[r2SCAN] amorphous Al58Si30Hf12 oxide (remark: a learned potential made the glass): static dielectric constant = 8.098
[r2SCAN] amorphous Si0.95Ti0.05Ox (remark: a learned potential made the glass): static dielectric constant = 3.983